Computed values

Within an optimally tuned hybrid (PBE-based, with a spin-orbit correction), sulvanite-type copper tantalum telluride is found to have a calculated difference between the minimum direct gap and the fundamental gap with the optimally tuned hybrid functional of 0.66 eV.